Calculated properties

With HSE06, we obtain for Ti5Se4 in I4/m a computed bandgap energy of 0.0 eV. With r2SCAN+D3(BJ), we obtain for C5H5ClIAs in P21/m an E_f of 0.0 eV/atom. With r2SCAN, we obtain for Ag2ZnO4 in I41/a a cell length a of 5.589 Å, a lattice constant c of 10.37 Å, a density of 7.075 g/cm^3 and a mean nearest-neighbour (NN) spacing of 2.010 Å. With PBEsol, we obtain for AgAuNiSn in P3m1 a cell length a of 3.079 Å, a lattice constant c of 8.279 Å, a density of 11.78 g/cm^3 and a mean nearest-neighbour (NN) spacing of 2.638 Å.